{"formula": "Co-for-W substitution in a freestanding 2H-phase WS2 monolayer", "xc": "rev-vdW-DF2", "remark": "a lower bound, as the guest's own compounds aren't counted; not checked against measurements", "formation energy when neutral (W-rich, with Co from hcp Co) [eV]": 3.94, "formation energy when neutral (S-rich, with Co from hcp Co) [eV]": 1.45}
{"formula": "Nb on W's site beside N on Se's site in free-standing monolayer 2H-WSe2", "xc": "HSE06 hybrid DFT", "remark": "not checked against measurements", "formation energy when neutral (from bcc Nb, N2 gas, bcc W and solid Se) [eV]": 0.45}